[r2SCAN] amorphous InGaZnO₄ generated with a cooling rate of 270 K/ps, Zn atom (bonded to 4 O; 3.32 Å from the defect) at an O vacancy holding two H (charge +2; as one H on metal and a hydroxyl; the missing O was bonded to 1 In, 1 Ga and 2 Zn; nearest metals Ga at 1.8 Å, Zn at 2.1 Å, In at 2.3 Å, Zn at 2.5 Å and Zn at 3.3 Å) (remark: not checked against measurements; a learned potential made the glass; without the cell's charged background, about 0.2 eV higher per unit of positive charge; with the core hole its sign may differ): initial-state chemical shift of the Zn 1s binding energy from its mean in the defect-free film = -0.04 eV, initial-state Zn 1s core-level shift (CLS) from the same atom's binding energy in the pristine structure = 0.17 eV